Simulation summary

dichromium phosphide (Cr2P) [P-62m] by r2SCAN meta-GGA → intensity reflection coefficient at 450 nm 46 %, intensity reflection coefficient at 550 nm 48 %, intensity reflection coefficient at 633 nm 43 %, intensity reflection coefficient at 650 nm 43 %